First-principles data

We ran SCAN on hexagonal GaPb3 in P63/mmc and found that its DOS within ~0.2 eV of E_F is 0.525 states/eV per atom.
When trigonal BAlAsSb in P3m1 is calculated with PBE0, the computed direct gap E_g,dir is 2.225 eV.